DFT results

Within PET-OMat-S (machine-learned potential), the (001) surface of CdCl2 (Pnnm) (9.7 Å film) is found to have a surface formation energy of 0.3 J/m².
The (110) surface of MgPb (P4/mmm) (13.1 Å film) was studied in DFT-PBEsol (remark: doubtful: it includes the strain energy of another functional's geometry), where its surface formation energy equals 0.5 J/m².
a Ga2NP(11-20) slab (P3m1, No. 156) (5.3 Å slab) was studied in DFT-PBE (remark: doubtful: it includes the strain energy of another functional's geometry), where its surface formation energy equals 0.6 J/m².
Within DFT-r2SCAN, a 3R-RhCuO2(11-20) slab (7.7 Å slab) is found to have a surface formation energy of 1.5 J/m².
The (110) surface of MnCoAlSi (F-43m) (5.9 Å film) was studied in DFT-PBE (remark: doubtful: it includes the strain energy of another functional's geometry), where its surface formation energy equals 2.0 J/m².
a Na2BrF(110) slab (P4/mmm, No. 123) (11.2 Å slab) was studied in PET-MAD-S 1.6 (machine-learned potential), where its surface formation energy equals -0.1 J/m².
Within SevenNet-l3i5 (machine-learned potential), the (100) surface of platinum nickel germanide (PtNiGe2) (Pmn21, No. 31) (5.4 Å slab) is found to have a surface formation energy of 1.0 J/m².
Within optB86b-vdW, the (100) surface of MoGe2 (Pnma) (12.6 Å film) (remark: doubtful: it includes the strain energy of another functional's geometry) is found to have a surface formation energy of 2.0 J/m².
Within DFT-PBE, a Nb2CN(11-20) slab (P3m1, No. 156) (4.9 Å slab) (remark: doubtful: it includes the strain energy of another functional's geometry) is found to have a surface formation energy of 1.4 J/m².
Within MACE-MPA-0 (machine-learned potential), the (11-20) surface of Sc-Ta-Pd-Sn compound ScTaPd2Sn2 (R3m, No. 160) (6.7 Å slab) is found to have a surface formation energy of 1.2 J/m².
Within DFT-PBE, the (001) surface of Ta2NbGe3Si3 (C2) (6.7 Å film) is found to have a surface formation energy of 2.1 J/m².
Within SevenNet-l3i5+D3(BJ) (machine-learned potential), the (11-20) surface of Ga4AlSb5 (R3m) (4.4 Å film) is found to have a surface formation energy of 0.6 J/m².
The (100) surface of α-cristobalite SiO2 (P41212) (10.0 Å film) was studied in SCAN (remark: doubtful: it includes the strain energy of another functional's geometry), where its surface formation energy equals 2.3 J/m². In experiments on SiO2 (phase not stated), the mean surface energy is 0.287 J/m².
The (11-20) surface of akimotoite (MgSiO3) (9.4 Å slab) was studied in DFT-r2SCAN, where its surface formation energy equals 1.6 J/m².
Within DFT (LDA), a B20 NiSi(001) slab (8.9 Å slab) (remark: doubtful: it includes the strain energy of another functional's geometry) is found to have a surface formation energy of 1.2 J/m².
Within DFT-PBEsol, the (010) surface of Ru-Ni-Pt-Al compound Ru3NiPt2Al6 (Cmmm, No. 65) (6.4 Å slab) is found to have a surface formation energy of 2.0 J/m².
a β-AlGaO3(001) slab (22.0 Å slab) was studied in PET-OMAD-S (machine-learned potential), where its surface formation energy equals 2.1 J/m².
a fluorite-type TiH2(111) slab (15.3 Å slab) was studied in MACE-MPA-0 (machine-learned potential), where its surface formation energy equals 1.4 J/m².
Within DFT-PBEsol, the (110) surface of Mn-Co-Cu-Al compound MnCoCuAl (P4mm, No. 99) (8.3 Å slab) (remark: not the ground state; doubtful: it includes the strain energy of another functional's geometry) is found to have a surface formation energy of 1.9 J/m².
The (100) surface of Pt2GeSi (Pmma) (7.3 Å film) was studied in DFT-r2SCAN (remark: doubtful: it includes the strain energy of another functional's geometry), where its surface formation energy equals 0.7 J/m².
Within PET-OMAD-S (machine-learned potential), a V2CN(110) slab (P4/mmm, No. 123) (8.3 Å slab) is found to have a surface formation energy of 1.0 J/m².
The (100) surface of Ba3Al2Si2 (Immm) (10.6 Å film) was studied in DFT-PBE (remark: doubtful: it includes the strain energy of another functional's geometry), where its surface formation energy equals 0.8 J/m².
Within r2SCAN+SOC, the (001) surface of iridium platinum silicide (IrPtSi2) (P21/m, No. 11) (18.1 Å slab) (remark: doubtful: it includes the strain energy of another functional's geometry) is found to have a surface formation energy of 2.1 J/m².
The (10-10) surface of aluminum nitride (AlN) (5.4 Å slab) was studied in PET-MAD-S 1.6 (machine-learned potential), where its surface formation energy equals 2.2 J/m².
The (110) surface of hafnium titanium silicide (HfTiSi2) (P21/m, No. 11) (6.0 Å slab) was studied in DFT-PBE, where its surface formation energy equals 2.0 J/m².
an Au(001) slab (Im-3m, No. 229) (14.9 Å slab) was studied in PW91 (remark: doubtful: it includes the strain energy of another functional's geometry), where its surface formation energy equals 1.0 J/m². Experiment gives Au (Fm-3m) a mean surface energy of 1.41 J/m² (near melting point).
Within DFT-PBE, the (100) surface of Fe-Co-Ni compound Fe2CoNi (I-4m2, No. 119) (3.5 Å slab) is found to have a surface formation energy of 2.2 J/m².
Within EAM (force field), the (100) surface of W-Mo compound W3Mo2 (C2/m, No. 12) (19.5 Å slab) is found to have a surface formation energy of 3.0 J/m².
The (110) surface of Sc-Zr-Cu compound ScZrCu2 (P4/mmm, No. 123) (4.5 Å slab) was studied in DFT-PBEsol, where its surface formation energy equals 1.6 J/m².
Within DFT-PBEsol, the (001) surface of Ta-W compound TaW6 (C2/m, No. 12) (14.0 Å slab) is found to have a surface formation energy of 4.1 J/m².
Within DFT-PBEsol, a Nb2AsP(010) slab (Imm2, No. 44) (8.5 Å slab) is found to have a surface formation energy of 2.8 J/m².
The (001) surface of CoWP (Pnma) (10.1 Å film) was studied in r2SCAN+rVV10 (remark: doubtful: it includes the strain energy of another functional's geometry), where its surface formation energy equals 2.9 J/m².